First-principles data

Crystal & Symmetry & Case & Theory & Remark & Result \\
\hline
MgSc2SnO6 & P-3m1 & - & DFT-LDA & - & electron band mass 0.52 m_0 \\
YIrPtSi2 & P4/nmm & - & HSE12 & - & density of states N(E) averaged over approximately EF ± 0.2 eV 0.231 states/eV per atom \\
Cs2Ba3Cu2Sb2S10 & P-1 & Br_S center (site 1 of 5), 1 of 20 replaced & r2SCAN+D3(BJ) & - & M_tot per cell 1 Bohr magnetons; largest local spin magnetic moment μ_spin 0.226 Bohr magnetons \\
Ta3Sn & P4/mmm & neutral Ta_Sn center, 32-atom cell, Ta-rich growth conditions & r2SCAN+SOC & - & E_f 0.11 eV \\
YNiCuSi2 & I-4m2 & - & r2SCAN+rVV10 & - & density of states N(E) averaged over approximately EF ± 0.2 eV 0.365 states/eV per atom \\
YScTe(100) surface & P4/nmm & thickness t = 6.3 Å & HSE06 hybrid DFT & - & theoretical band gap 0.00 eV \\
ScCu2Al3 & P6/mmm & neutral Vac_Cu center, 36 atoms per supercell & DFT-LDA & - & density of states N(E) averaged over approximately EF ± 0.4 eV 0.316 states/eV per atom \\
Ba2RuO2Se2 & C2/m & (010) surface, 8.0 Å film & HSE06 hybrid DFT & - & ionisation energy 3.72 eV \\
TaMo6(0001) surface & R-3m & thickness t = 6.4 Å & PET-MAD-S 1.6 (machine-learned potential) & - & surface energy per unit area 3.36 J m⁻² \\
In3Ga3SeTe5 & Cm & Al_Ga center (site 2 of 3), 1 of 9 replaced & r2SCAN+rVV10 & doubtful: it includes the strain energy of another functional's geometry & substitution energy E_sub -0.22 eV \\
CaV3O8 & C2/m & (110) surface, 4.7 Å film & LDA+U & doubtful: it includes the strain energy of another functional's geometry & surface energy per unit area 0.54 J m⁻² \\
Hf2Co4Ga3(010) surface & C2/m & thickness t = 4.3 Å & DFT (PBEsol) & - & net magnetic moment μ 0.00 μB/atom \\
AgAu3In & C2/c & - & r2SCAN meta-GGA & - & formation energy -0.13 eV atom⁻¹ \\
La2YLuO6 & P21/c & Ba_La center, 1 of 8 replaced & MACE-MPA-0+D3(BJ) (machine-learned potential) & - & substitution energy E_sub 2.68 eV \\
Ba2LuScAu2Te6 & C2/m & - & optPBE-vdW & - & electron band mass 0.61 m_0 \\
Mg3ZrCu4 & R-3m & - & EAM (force field) & - & lowest zone-center optical phonon frequency (negative if imaginary) 91.74 1/cm \\
high-pressure δ-V2O5 & - & C_O center (site 1 of 3), C doping level: 10% & r2SCAN meta-GGA & - & M_tot per cell 2 Bohr magnetons; largest local spin magnetic moment μ_spin 0.865 Bohr magnetons \\
Mn2Fe3Al3(010) surface & Immm & thickness t = 3.9 Å & DFT (PBEsol) & doubtful & mean NN distance 2.398 Å; distance between the top and bottom atomic planes of the slab 3.119 Å; shortest nearest-neighbor distance 2.167 Å \\
BaCaLa & P4/nmm & - & PET-OMat-S (machine-learned potential) & - & C44 11.78 GPa; Poisson's ratio (Voigt–Reuss–Hill average) 0.272; polycrystalline longitudinal sound velocity 2.617 km s⁻¹; transverse elastic wave velocity in the polycrystal 1.463 km s⁻¹; Debye temperature (elastic) 134.7 K \\
KTaO3 & R-3 & neutral Li_i center, 40-atom cell, μi = μi(pure element) & PET-OMat-S (machine-learned potential) & - & E_f -0.78 eV \\
In2Ga6P7As & Cm & neutral Vac_In center (next to 4 P), 32-atom cell, μi = μi(pure element) & HSE06 hybrid DFT & doubtful: it includes the strain energy of another functional's geometry & E_f 4.79 eV \\
Cs4TlCl5(110) surface & I4 & thickness t = 15.1 Å & HSE06 hybrid DFT & - & theoretical band gap 4.99 eV \\
Mg6YAg4 & P-6m2 & Mn_Mg center (13-fold site), 1 of 18 replaced & DFT-LDA & doubtful: it includes the strain energy of another functional's geometry & substitution energy E_sub 1.99 eV \\
A15 V3Sn & - & Rh_Sn center, Rh doping level: 12.5% & DFT (PBEsol) & - & density of states N(E) averaged over approximately EF ± 0.4 eV 1.260 states/eV per atom \\